According to HSE06, Hf-site Nb (NbHf) in monoclinic hafnium oxide (N↑ − N↓ equivalent to 1 μB at q = 0 and 2 μB at q = -1) (remark: the host also self-traps holes; such energies were too low in their lab check) has a vertical PL energy, valence band hole captured by the defect at q = -1 of 3.61 eV and a Franck-Condon photoionization energy for hole release from charge 0 of 5.43 eV. At the r²SCAN level, a substitutional fluorine impurity (F_O) in amorphous In-Ga-Zn-O of composition In:Ga:Zn = 1:4:1 (on O site, pre-defect bond distances to Ga/Zn/In = 1.91/1.92/2.44 Å) (remark: a learned potential made the glass; not checked against measurements; one site in one model) shows a reaction energy ΔE for V_O (charge 0) + ½F2 → filled site (charge +1) with EF at the conduction band minimum (negative if favourable) of -4.97 eV and a reaction energy ΔE for V_O (charge +2) + ½F2 → filled site (charge +1) with EF at the conduction band minimum (negative if favourable) of -4.34 eV. According to RPBE//r2SCAN+rVV10, the etch step *AlBr + HBr(g) → *AlBr-Br + H (on 1 N) (HBr splitting its H-Br bond; once the site has reacted with 1 HBr) on (10-10) face of AlN with no preadsorbed species (0.93 nm² surface cell) (remark: not checked against measurements) has a reactant adsorption energy (negative if bound) of -0.37 eV. At the PBEsol level, Zn-Ti co-doped wurtzite AlN with 16.7% Zn and 16.7% Ti on the cation sites ((0001) film, +2% biaxial strain, one Al32Zn8Ti8N48 SQS) (remark: not checked against measurements) shows a static dielectric constant perpendicular to c at fixed strain of 11.01 and an ε33^S (static) of 14.62. At the ωB97M-V/SMD//B3LYP-D4 with no outer waters level, [In(NH2OH)2(H2O)4]3+ in water (octahedral, singlet, ligand bound by 2 O on N, protonated at amine N ×2; ligand, in any protonation state: hydroxylamine) shows a lowest Wiberg bond order from In to the ligand's O on N of 0.41, a highest Wiberg bond order from In to the ligand's O on N of 0.45, a lowest In–H2O bond order (Wiberg) of 0.28 and a WBI_max(In–OH₂) of 0.32. At the r2SCAN-D4/SMD//B3LYP-D4 with 12 explicit outer waters level, the acid dissociation C2H4N3⁺ ⇌ C2H3N3 + H⁺ in water (ligand, in any protonation state: 1,2,3-triazole) (remark: the method's mean absolute error on like measurements is 2.0 log units) shows a pK_a at 25 °C of -0.4. According to PBE0-D3(BJ), gaseous MoCl5(hmds) (hmds: bis(trimethylsilyl)amido) has a minimum Mo-Cl distance from the central atom to a ligand of 2.306 Å, an upper end of the range of central Mo to ligand Cl distances of 2.372 Å, a coordination bond length Mo-N, central atom to ligand of 1.861 Å, an intrinsic atomic orbital charge on the central Mo of 1.33 e and a QTAIM charge on the central Mo of 2.31 e. At the PBEsol (partly with r2SCAN force constants) + T-matrix and Boltzmann transport level, Bi on Ge's site in zinc-blende GeSi [F-43m] (ordered model, charge +1, no free-carrier scattering, 1e20 defects/cm³) (remark: the same calculation in r2SCAN missed its lab check on dopants that give free carriers; the real, disordered material conducts heat much less well) shows a phonon thermal conductivity at 200 K of 55.1 W/(m K), a phonon thermal conductivity at 400 K of 32.8 W/(m K) and a phonon thermal conductivity at 600 K of 24.2 W/(m K). At the LC-ωPBE-D3(BJ)/SMD//B3LYP-D4 level, the cleavage of the Ge–Ge bond in GeH(GeH3)F-GeH3 (Ge cluster model) by F⁻ in aqueous solution (associative pathway, 3 additional explicit waters, etchant concentration 1 mol/L) (remark: this method missed its lab check; in ωB97M-V/SMD it lies below a neighboring minimum, so is no barrier from that side) shows a Gibbs energy of the second transition state relative to the separated reactants (Ge-O forms and Ge-Ge breaks, 25 °C) of 140.8 kJ/mol. At the one-shot HSE06 on r2SCAN+rVV10 orbitals and geometries level, an M-phase (P21/c) Hf0.5Zr0.5O2 (010) film with 6 layers of metal ions and vacuum on both sides (alternating Hf and Zr planes, +3% biaxial strain, clean surfaces) (remark: this method missed its lab check; the k-mesh can miss a band edge) shows a bulk-referenced IP of the surface with the higher vacuum energy of 8.95 eV and an ionization energy from the bulk VBM at the surface with the lower vacuum level of 8.87 eV. At the PBE0-D3(BJ) on r2SCAN+rVV10 geometries level, one H2O molecule in non-crystalline Al2SiO5 (lowest-energy interstitial site of one cell, centre 1.87 Å from the nearest pristine host atom, shortest contact with the host H···O 1.39 Å) (remark: not checked against measurements; a learned potential made the glass; for the intact gas, which may also react with the glass) shows an energy of solution from the gas phase (negative if energetically favourable) of -1.39 eV. At the PBEsol (partly with r2SCAN force constants) + T-matrix and Boltzmann transport level, Si-site Gd (GdSi) in β-silicon carbide ([defect] = 1×10²⁰ cm⁻³, q = -1, ignoring scattering from mobile carriers) (remark: the same calculation in r2SCAN missed its lab check on dopants that give free carriers; the defect's scattering is probably a little low; from a small supercell, whose images affect the defect strongly) shows a κL reduction at 300 K of 67 % and a Δ(1/κ) at 300 K of 4.3 m K/kW. According to RPBE//rev-vdW-DF2, the elementary step NH2N* + * → NH2* + N* on W(110) (remark: not checked against measurements) has a surface reaction energy ΔE, each adsorbate in its own cell of -1.95 eV. At the LC-ωPBE-D3(BJ)/SMD//B3LYP-D4 with no outer waters level, the aqueous conversion of [VO2(C2H4O2)(H2O)3]⁺ (distorted octahedral, singlet, ligand bound by 1 carboxyl O, protonated at carboxyl O) to [VO2(C2H4O2)(H2O)2]⁺ (trigonal bipyramidal, singlet, ligand bound by 1 carboxyl O, protonated at carboxyl O) (balanced by liquid water; ligand, in any protonation state: acetate) (remark: not checked against measurements) shows a ΔG° at 25 °C of 2.2 kJ/mol. At the r²SCAN level, polar orthorhombic Hf0.5Zr0.5O2 (space group 29) with cation-site Y at 6.25% and compensating O vacancies on 1.56% of the O sublattice ((111) film with εxx = εyy = -2% in the film plane, one quasirandom Hf15Zr15Y2O63 supercell, monodomain, index 1 for the long axis, index 3 for the polarization direction relative to fluorite) (remark: not checked against measurements) shows an elastic stiffness coefficient c11 (Voigt notation) of 398 GPa, an elastic stiffness coefficient c22 (Voigt notation) of 402 GPa, an elastic stiffness coefficient c33 (Voigt notation) of 398 GPa, an elastic stiffness coefficient c23 (Voigt notation) of 139 GPa, an elastic stiffness coefficient c13 (Voigt notation) of 134 GPa and an elastic stiffness coefficient c12 (Voigt notation) of 169 GPa. According to r2SCAN ΔSCF, a Ga atom (with a share of the trapped electrons; neighbours O at 1.84, 1.92 and 1.92 Å; nearest metal Zn at 2.51 Å; 1.67 Å from the defect) at an O vacancy (charge 0; the missing O was bonded to 1 In, 2 Ga and 1 Zn; nearest metals Ga at 1.7 Å, Zn at 1.8 Å, In at 2.4 Å, Ga at 2.5 Å and Ga at 3.4 Å) in low-density amorphous structure of InGaZnO4 at 5.53 grams per cubic centimetre (remark: not checked against measurements; a learned potential made the glass) has a gallium 2p core-level binding energy minus its mean value in the film without defects of -0.70 eV. According to transition-state theory on rev-vdW-DF2//r2SCAN+rVV10, the reaction Si-H* + MoOCl4 → Si-Cl* + MoHOCl3 on α-cristobalite SiO2(101) with 4.9 Si-H per nm² (1.63 nm² cell, gas at 10 Pa) (remark: this method missed its lab check on sticking probabilities) has a log10 of the net turnover frequency in s⁻¹ at 150 °C, neglecting competing reactions of -9.6, a log10 of the net turnover frequency in s⁻¹ at 250 °C, neglecting competing reactions of -7.9, a log10 of the net turnover frequency in s⁻¹ at 350 °C, neglecting competing reactions of -6.7 and a log10 of the net turnover frequency in s⁻¹ at 450 °C, neglecting competing reactions of -5.8. According to optB88-vdW//rev-vdW-DF2, Ru(C6H6)(chd) adsorbed on Ru(10-11) (chd: 1,3-cyclohexadiene) (remark: the same calculation in rev-vdW-DF2 missed its lab check) has a ΔE_ads (negative for stable adsorption) of -1.88 eV and an E_form (ref. Ru(s), CH4(g), H2(g)) of 11.85 eV. At the LAK ΔSCF on r2SCAN geometries level, the O atom (of those within 4 Å) whose 1s level changes most at an O vacancy (charge +2) in amorphous oxide with a metal composition of In:Ga:Zn = 4:1:1 (remark: not checked against measurements; a learned potential made the glass; without the cell's charged background, about 0.2 eV higher per unit of positive charge; some sites include a lasting rearrangement of the glass) shows an O 1s core-level shift (CLS) averaged over 16 sites and referenced to the mean O binding energy in the defect-free film of 0.42 eV, an O 1s core-level binding energy shift relative to the O average in the defect-free film (minimum over 16 sites) of -0.27 eV, an O 1s binding energy minus its mean over O atoms in the defect-free film, highest of 16 sites of 0.86 eV, a ΔBE(O 1s) vs. the defect-free film's O mean, avg. of the 3 sites bonded to 2 In + 1 Ga of 0.52 eV, an avg. ΔBE(O 1s) (3 sites bonded to 2 In + 1 Ga + 1 Zn, vs. mean O BE of the defect-free film) of 0.71 eV and a mean O 1s core-level binding-energy shift over the 3 sites bonded to 3 In (relative to the O mean in the defect-free film) of 0.06 eV. At the CCSD(T)//ωB97X-D3(BJ) level, dissociative electron capture by ZnH to give Zn + H⁻ in the gas phase (remark: not checked against measurements) shows a thermodynamic energy threshold E_thr at 0 K of 0.12 eV. According to rev-vdW-DF2, Si(OEt)4 adsorbed on TiN(111), with a full layer of O in the places of the next N, and H on one O in three (coverage 0.62 per nm², intact) (remark: not checked against measurements; an idealized termination) has a binding energy to the surface (negative if bound) of -1.13 eV. At the ωB97X-D3(BJ) level, gaseous BFI⁺ (singlet, cation of: fluoroiodoboron) shows a vibrational zero-point energy of 0.180 eV. According to HSE06 on r2SCAN geometries, an O atom (bonded to 1 In, 1 Ga and 2 Zn; 3.49 Å from the defect) at interstitial H (charge -1; as H on metal; nearest metals Ga at 1.6 Å, In at 2.2 Å, Zn at 3.2 Å, Zn at 3.3 Å and Zn at 3.3 Å) in amorphous oxide with a metal composition of In:Ga:Zn = 3:1:2 (remark: such values missed their lab check; a learned potential made the glass; usually not the lowest form at this charge) has a ¹⁷O C_Q of 2.77 MHz. At the r2SCAN on rescaled PBEsol geometries level, an unsupported (110) film with a thickness of 4.99 nm, made of CoAl (cobalt aluminide) [Pm-3m] (conduction along [1-10] at 300 K, 25 atomic planes thick) (remark: not checked against measurements) shows a width-normalized ballistic conductance at ΔEF = -0.2 eV of 19.6 G₀/nm, a width-normalized ballistic conductance at ΔEF = -0.1 eV of 20.8 G₀/nm, a width-normalized ballistic conductance at ΔEF = +0.1 eV of 24.5 G₀/nm and a width-normalized ballistic conductance at ΔEF = +0.2 eV of 32.0 G₀/nm.